Computed values

r²SCAN run on Nb4 Rh5 V1 (P4/mmm, No. 123) finished: volume per atom = 15.2 Å³ per atom
PET-OMAD-S+D3(BJ) (machine-learned potential) run on Bi2Sb2Se3 (R-3m) finished: volume per atom = 27.0 Å³ per atom